Calculated properties

gaseous Zr(OMe)2(SMe), name: (methanethiolato)dimethoxozirconium by ωB97M-V//ωB97X-D3(BJ) (remark: not checked against measurements) → adiabatic electron affinity 0.40 eV
underdense amorphous InGaZnO4 of density 4.75 g/cm³, O atom (bonded to 2 In and 1 Zn at 2.00 to 2.09 Å), defect-free, melt-quenched sample 6 by HSE06 on r²SCAN geometries (remark: such values missed their lab check; a learned potential made the glass) → quadrupole coupling C_Q of ¹⁷O 4.97 MHz